Calculated properties

An In atom (neighbours O at 2.03, 2.10, 2.10, 2.20 and 2.34 Å; nearest metal Ga at 3.19 Å; 2.36 Å from the defect) at an O vacancy (charge +2; the missing O was bonded to 2 In and 2 Ga; nearest metals Ga at 2.2 Å, Ga at 2.3 Å, In at 2.3 Å, In at 2.4 Å and Ga at 3.6 Å) in amorphous indium-gallium oxide (3:1 In:Ga) was studied in DFT (r2SCAN) (remark: such values missed their lab check, which had only other elements; a learned potential made the glass), where its ¹¹⁵In nuclear quadrupole coupling constant (C_Q) equals -255 MHz and its asymmetry ηQ of the quadrupole coupling tensor equals 0.66.
Within r2SCAN+rVV10, polar orthorhombic (Pca21) ZrO2 with Ge on 6.25% of the cation sites and Sn on 6.25% of the cation sites (fully relaxed, single Zr28Ge2Sn2O64 SQS) is found to have an average effective coordination number of Ge of 5.6, a mean interatomic distance from Ge to its bonded neighbors of 1.917 Å, an average effective coordination number of Zr of 6.4, a mean interatomic distance from Zr to its bonded neighbors of 2.131 Å, an average effective coordination number of Sn of 6.0 and a mean interatomic distance from Sn to its bonded neighbors of 2.078 Å.
Within r2SCAN+rVV10, a gain peak (mostly the bend of CH bonded to two C; the lower in wavenumber of 2 such) in the infrared difference spectrum (after less before, reacting groups only, field normal to the surface, 20 cm-1 line width) of the step aniline → NHPh* + H* (aniline dissociates at a bond to H) on clean Cu(111) (simulation cell of 0.9 nm²) (remark: not checked against measurements; the product may have lower forms) is found to have an IR intensity gain per cell, expressed as a single line of equal peak height of 1.1 km/mol.
A P atom (in ClP; bonded to Cl, and to 2 O of the surface) of reacted PCl3 (split into ClP (on O) and 2 × Cl (on Zr)) on hydroxylated monoclinic ZrO2(-111), with 4.5 bridging OH per nm² (coverage 0.75 per nm²) was studied in PBEsol ΔSCF on r2SCAN+rVV10 geometries (remark: not checked against measurements; other products may be lower), where its P 2p3/2 binding energy shift relative to P bonded to 3 Cl in gas-phase PCl3 equals -2.42 eV.
the metathesis reaction SiH3N(CH3)2 + SnCl4 → SiH2ClN(CH3)2 + SnHCl3 in the gas phase was studied in transition-state theory with Eckart tunneling on r2SCAN-D4//ωB97X-D3(BJ) (remark: not checked against measurements), where its log₁₀ of the rate coefficient in cm³ molecule⁻¹ s⁻¹ at 100 °C in the high-pressure limit equals -25.0, its log₁₀ of the rate coefficient in cm³ molecule⁻¹ s⁻¹ at 200 °C in the high-pressure limit equals -22.9, its log₁₀ of the rate coefficient in cm³ molecule⁻¹ s⁻¹ at 300 °C in the high-pressure limit equals -21.5 and its log₁₀ of the rate coefficient in cm³ molecule⁻¹ s⁻¹ at 400 °C in the high-pressure limit equals -20.5.
polar orthorhombic Hf0.5Zr0.5O2 (space group 29) with cation-site Ba at 6.25% and compensating O vacancies on 3.12% of the O sublattice (on a (111) polar-phase template at 0% epitaxial strain, in its own energetically favored orientation, one Hf15Zr15Ba2O62 quasirandom configuration) was studied in DFT-PBEsol (remark: not checked against measurements), where its energy relative to the polar orthorhombic Pca2_1 film equals 0.0 meV per formula unit.
an O vacancy near the interface of SiO2 on Si3N4 (model 2) (2-coordinated site (all Si) in amorphous SiO2, 2.2 Å away from interface 1) was studied in hybrid DFT (HSE06) (remark: one site in one model; this method missed its lab check), where its defect effective U parameter centered on charge state +1 equals -0.48 eV and its defect effective U parameter centered on charge state 0 equals 4.21 eV.
An O atom (bonded to 3 Hf at 2.03 to 2.19 Å; 3.1 Å from the defect's centre; 3.4 Å into the amorphous HfO2 from the interface) at an O vacancy with added H (charge +3; 5.1 Å into the amorphous HfO2 from the interface) in a stack of amorphous HfO2/amorphous InGaZn4O7 heterostructure was studied in PBEsol ΔSCF on HSE06 geometries (remark: atoms' shifts narrowly missed their lab check; one small model of the interface; includes a wider rearrangement of the stack; atoms move off their sites; the passivant doesn't stay bonded at the defect; the defect has rebonded away from its first site), where its O 1s BE shift vs. the same atom without the defect equals 0.83 eV, its initial-state part of the defect-induced O 1s BE shift (same atom, with vs. without the defect) equals 0.74 eV and its O 1s chemical shift due to final-state effects, relative to the same atom in the defect-free system equals 0.09 eV.
the TS of the protolysis RuH(O)F3(g) + H2(g) → RuH2(O)F2(g) + HF(g) (along the singlet reaction coordinate) was studied in ωB97X-D3(BJ), where its imag. freq. (abs. value) equals 1012 cm⁻¹, its r(Ru–H) for the extra bond linking the two reactants equals 1.88 Å, its MBO of the extra Ru–H bond between the two reactants equals 0.22 and its Hirshfeld fragment charge (first reactant) equals -0.08 e.
the reaction SiIN(C(CH3)(NCH3))(CH3)* → SiN(C(CH3)(NCH3))(CH3)* + I* on Sc/Si-terminated ScSi(010) (axes c < a < b) was studied in optB88-vdW//rev-vdW-DF2 (remark: the same calculation in rev-vdW-DF2 missed its lab check), where its energy barrier for the surface reaction from the adsorbed initial state equals 0.00 eV.
W substituting for Si at the C-core basal-plane 30° Shockley partial in silicon carbide in P63mc (4H polytype, Burgers vector 1/3⟨1-100⟩, line along ⟨11-20⟩, glide plane (0001), core structure: glide set, with its core atoms paired along the line, one defect per 12.3 Å of line) was studied in DFT (r2SCAN), where its distance between W and its closest neighboring atom at the core, charge 0 equals 1.83 Å, its Löwdin charge on W at the dislocation core in charge state 0 equals 1.24 e, its distance from the dislocation core center to the most stable site, q = 0 equals 1.6 Å and its excess Voronoi volume of its most stable site in the clean dislocation core, for charge state 0 equals 1.2 %.
O-doped Si3Ge (P-4m2, 6.25% of Ge sites substituted, 7.5×10²⁰ cm⁻³) (ordered alloy, periodic array of neutral dopants, at the undoped r2SCAN lattice, site symmetry mm2, no spin-orbit coupling) was studied in LAK on r2SCAN geometries (remark: not checked against measurements), where its calculated in-gap impurity band centroid above the valence band edge equals 0.83 eV, its calculated in-gap impurity band minimum (energy above the VBM) equals 0.66 eV, its calculated high-energy edge of the impurity band in the forbidden gap, measured from the top of the valence band equals 1.12 eV, its fractional occupation of the impurity band in the band gap equals 0.0 %, its proportion of the impurity-induced gap states residing on oxygen equals 2 % and its proportion of the impurity-induced gap states on the oxygen atom's nearest neighbours equals 46 %.
Within r2SCAN+rVV10 on r2SCAN geometries, one impact of a neutral 15 eV Ar atom on (100) surface of silicon, initially bare with p(2×2) buckled dimers, after addition of 13.5 fluorine atoms per square nanometer (straight down the normal, aimed 0.72 Å off the F atom sitting 1.0 Å above the top and 1.81 Å off the Si atom sitting 0.2 Å below the top, slab at 0 K) (remark: not checked against measurements; one trajectory, not a mean) is found to have a ΔE from the pre-impact slab and free projectile to the relaxed slab and everything that left it, at rest of 1.95 eV.
Within DFT (r2SCAN), an unsupported nanowire of diameter 1.94 nm with its axis along [110], made of nickel monoaluminide in Pm-3m (periodic Al51Ni51 cell of 102 atoms, current parallel to the wire, at 300 K) (remark: not checked against measurements) is found to have a ballistic conductance of 22.5 G₀, a ballistic Landauer conductance per cross-sectional area G/A of 0.590 ×10¹⁵ S/m², a ballistic conductance per area normalized to the bulk value of 0.574 and a CRTA conductivity divided by the bulk value at identical τ of 0.330.
Within PBEsol (partly with r2SCAN force constants) + T-matrix, Sc(Zn) in wurtzite zinc oxide in P63mc (net charge +1 e) (remark: not checked against measurements; the defect's scattering is probably a little low; a charged defect's resonance can depend on the cell's size) is found to have a ν_res, lowest resonant scattering frequency of phonons, sharp or broad, from phase shifts of 2.7 THz.
inward O diffusion at Ru(10-11) (initial state: most stable surface site, final state: most stable subsurface site down to 2.15 Å, moving atom: the most weakly adsorbed of 10 O per cell (15.1 nm⁻²), others remain adsorbed) was studied in BEEF-vdW + harmonic transition-state theory on rescaled rev-vdW-DF2 geometries and vibrations (remark: not checked against measurements; a lower route may have been missed; the highest saddle may be that of a move along the surface), where its rate constant at 200 °C expressed as log₁₀(k/s⁻¹) equals -10.7, its rate constant at 300 °C expressed as log₁₀(k/s⁻¹) equals -6.6 and its rate constant at 400 °C expressed as log₁₀(k/s⁻¹) equals -3.7.
One impact of a neutral 35 eV Ar atom on GaN(0001), with three Cl for every four top Ga atoms (incident along the normal, aimed at a point 0.1 Å from the highest atom, which is Cl, on a line that passes 0.13 Å from Cl 2.1 Å above the top and 0.40 Å from Ga at the top, slab at 0 K) was studied in r2SCAN molecular dynamics (remark: not checked against measurements; one trajectory, not a mean), where its post-relaxation number of broken bonds between the remaining slab atoms equals 3 and its number of new slab bonds among the atoms that stay, after relaxing equals 3.
Within DFT (r2SCAN), tantalum-doped anatase TiO2 (I41/amd), 6.25% Ti-site substitution, 1.8×10²¹ cm⁻³ (regularly spaced neutral dopants, constrained to the pristine r2SCAN cell, no SO coupling) (remark: not checked against measurements) is found to have a Fermi energy measured from the bottom of the conduction band in the dopant-free host with as many added electrons and a uniform neutralizing background of 0.450 eV.
Within PBEsol (partly with r2SCAN force constants) + T-matrix and Boltzmann transport, Mg(Si) in zinc-blende Ge0.5Si0.5 (ordered structure, neutral charge state, 2 unpaired electrons, defect concentration 1×10²⁰ cm⁻³) (remark: the same calculation in r2SCAN missed its lab check; leaves out scattering by the defect's spin or reorientation; the change in the bonds probably reaches beyond the atoms calculated; rough, as its electronic state depends on the k-points; the real, disordered material conducts heat much less well) is found to have a κph at 300 K for a 20 nm phonon-boundary scattering length of 6.60 W/m-K, a κph at 300 K for a 100 nm phonon-boundary scattering length of 12.0 W/m-K and a κph at 300 K for a 1000 nm phonon-boundary scattering length of 19.9 W/m-K.
Within a mean-field microkinetic model on RPBE//rev-vdW-DF2 (worse than guessing on published processes), thermal ALD of Mo on Mo(111) from MoO2(acac)2, then SiH4 (doses: 10 Pa for 2 s then 100 Pa for 10 s, with 5 s purges, acac: acetylacetonate) (remark: this model missed its lab check; the precursor already loosens a ligand as it lands; the model has no sink for the precursor's carbon, so any that stays limits growth; no growth of Mo, with solid SiO2 favoured; that may be false, as this functional puts deposition too far uphill) is found to have a net GPC (Mo, 100 °C) of 0.00 atoms/nm².
An O atom (bonded to 2 In and 2 Ga; 3.98 Å from the defect) at two interstitial H from a split H2 (charge 0; as one H on metal and a hydroxyl; the metals nearest to either H are In at 1.8 Å, In at 2.6 Å, In at 2.6 Å, In at 2.6 Å and In at 2.7 Å) in non-crystalline In–Ga–Zn oxide with [In]:[Ga]:[Zn] = 4:1:1 was studied in DFT (r2SCAN) (remark: not checked against measurements; a learned potential made the glass; with the core hole its sign may differ), where its initial-state O 1s core-level binding energy shift relative to the O average in the defect-free film equals 0.07 eV and its initial-state O 1s core-level binding energy shift relative to the same atom in the defect-free structure equals -0.10 eV.
Within RPBE//r2SCAN+rVV10, the reaction O-Ga(NMe2)2* + H2O → O-Ga(NMe2)(OH)* + HNMe2 (co-reactant's ligand exchange; following O-H* + Ga(NMe2)3 → O-Ga(NMe2)2* + HNMe2; the grafted Ga is bonded to one O and one OH of the surface) on hydroxylated beta-Ga2O3 (010) surface with 5.8 terminal and 5.8 bridging OH groups per square nanometre (surface supercell of 1.37 nm²) (remark: r2SCAN+rVV10 missed its lab check on barriers; a higher saddle may lie on the way; the saddle covers only a later part of the step) is found to have an activation barrier from the adsorbed state of 0.59 eV and an energy of the transition state above the separated reactants of 0.41 eV.
Within rev-vdW-DF2 on r2SCAN+rVV10 geometries, one H2 molecule in amorphous HfAl2O5 (at one cell's lowest site, centred 1.88 Å from the nearest atom of the undisturbed glass, closest contact H to O 2.10 Å) (remark: not checked against measurements; a learned potential made the glass; for the intact gas, which may also react with the glass) is found to have an energy of solution from the gas phase (negative if energetically favourable) of 0.62 eV.
F on O's site next to Ga on Mg's site in MgO in Fm-3m (charge +1, spin 1/2, about C4v symmetry, nucleus: O with 6 Mg at 2.07 to 2.11 Å, 4.66 Å from the atom with the most spin, mean of 4 alike) was studied in hybrid DFT (HSE06) (remark: this charge is never the stable one), where its principal component of A(¹⁷O) with the smallest absolute value equals -3.60 MHz, its intermediate-magnitude principal value of the ¹⁷O hyperfine tensor equals -3.61 MHz, its principal component of A(¹⁷O) with the largest absolute value equals -4.65 MHz and its core contribution to the ¹⁷O Fermi contact term equals 0.15 MHz.
Within PBEsol on r2SCAN geometries, Pd(i) migration in niobium in Im-3m (remark: not checked against measurements) is found to have a formation energy of the highest transition state for Pd migration, referenced to bulk Pd of 2.92 eV.
Within r2SCAN with half a core hole, an O atom (neighbours Ga at 1.93 Å (which has 5 O), Ga at 1.95 Å (4 O), Zn at 2.01 Å (4 O), Zn at 2.22 Å (4 O); 2.64 Å from the defect) at an O vacancy (charge 0; the missing O was bonded to 1 Ga and 3 Zn; nearest metals Zn at 1.4 Å, Zn at 1.8 Å, Zn at 2.1 Å, Ga at 2.2 Å and Ga at 3.5 Å) in amorphous gallium-zinc oxide (1:1 Ga:Zn) (broadening = 1 eV, energy calibrated to expt. ZnO peak) (remark: not checked against measurements; a learned potential made the glass) is found to have an O K-edge absorption cross section at the 1st of 3 peaks of 1.23 Mb, a σ_peak (O K-edge, 2nd of 3 peaks) of 0.69 Mb and an O K-edge XANES peak cross-section (peak 3 of 3) of 0.88 Mb.
Within LC-ωPBE-D3(BJ)/SMD//B3LYP-D4, the breaking of the silicon–silicon bond in SiF3-Si(GeH3)3 (a molecular model of SiGe) by the OH⁻ ion in water (extra explicit waters: 3, etchant: 1 M, mechanism: associative) (remark: this method missed its lab check; the change with temperature is unreliable) is found to have a log10 of the reaction rate per bond in 1/s from the Eyring equation at 80 °C with 1 M etchant of 1.6.
the aqueous cleavage of the Si-B bond of SiH2(OH)-BH3⁻ (a cluster model of boron-doped silicon) by water (helped by H3PO4) (microsolvated by 3 additional H2O, c(etchant) = 1 mol/L, direct path without an adduct) was studied in B3LYP-D4/C-PCM (remark: this method missed its lab check), where its Gibbs energy change at 25 °C on going from the structure at the foot of the ωB97M-V barrier to the one at its top equals 59.0 kJ mol⁻¹.
Within r2SCAN+rVV10, N2O on p(2×1)-O/W(110), 0.5 ML O in threefold hollows (molecular adsorption, coverage 0.88 nm⁻²) (remark: at best metastable, as a reacted form is lower in r2SCAN+rVV10) is found to have a shortest bond length between an N atom of the adsorbate and an W atom of the surface of 2.04 Å, a largest change in N-N bond length on adsorption of 0.301 Å and a largest change in N–O bond distance upon adsorption of 0.012 Å.
1L-HfOCl2 in the NbOI2-type phase (geometry optimization started from a polar phase) was studied in DFT (r2SCAN) (remark: not checked against measurements; it has no polar well), where its lattice constant along the metal-oxygen chain axis equals 3.931 Å, its lattice constant along the halide-bridged axis equals 7.430 Å, its thickness measured from the bottom atomic plane to the top atomic plane equals 3.48 Å and its metal dimerization, long minus short metal-metal distance across the halogen bridges equals 0.000 Å.
Within B2GP-PLYP-D3(BJ)//ωB97X-D3(BJ), gaseous CrCp(CO)(NO) (name: carbonyl(cyclopentadienyl)(nitrosyl)chromium) (remark: not checked against measurements; a ground state's spin is unsure) is found to have an adiabatic IP of 7.02 eV.
Within B2GP-PLYP-D3(BJ)//ωB97X-D3(BJ), the gas-phase dissociative electron attachment e⁻ + PMe2(SiMe3) → PMe(SiMe3)⁻ + CH3 (remark: not checked against measurements) is found to have a thermodynamic threshold energy at 0 K of 1.68 eV.